DFT results

Q: What does r2SCAN give for the (11-21) facet of GdRh3B2 (space group P6/mmm) (outermost layer GdRh2B2, subsurface Rh and, on the other side, outermost layer Rh, subsurface GdRh2B2)?
A: The averaged surface energy E_surf is 1.89 J m-2 and the mean surface stress (fxx + fyy)/2 (tension positive) is 2.4 N/m.

Task: estimate the HSE06 result for the (1 0 2) facet of Pb2Cu(OH)4Cl2 (space group P4mm) (outermost layer Pb, subsurface 2 O, from the bulk band edges).
Answer: EA 2.5 eV